{"formula": "amorphous InGaZnO4", "case": "O atom (bonded to 1 In, 2 Ga and 1 Zn at 1.86 to 2.33 Å), quenched structure 4, no defects", "xc": "HSE06 on r2SCAN geometries", "remark": "such values missed their lab check; a learned potential made the glass", "quadrupole coupling C_Q of ¹⁷O [MHz]": 3.25}